r²SCAN predicts that Sr2PbSnO (P4/mmm) (remark: doubtful: the cell and its end members may not have kept one structure) has an energy of mixing from Sr3SnO and Pb3SnO in the Pm-3m structure of -78.70 meV/atom.